Computed values

Task: estimate the r2SCAN+rVV10 result for Tl2Hg3S4 (space group C2).
Answer: calculated density 7.32 g cm⁻³, E_hull (compound itself excluded from the hull) 80 meV atom⁻¹ and cohesive energy E_c 2.37 eV/atom

Task: estimate the r2SCAN+rVV10 result for MnSbO4 (space group Cmmm).
Answer: calculated density 5.95 g cm⁻³, E_hull (compound itself excluded from the hull) -25 meV atom⁻¹ and cohesive energy E_c 4.79 eV/atom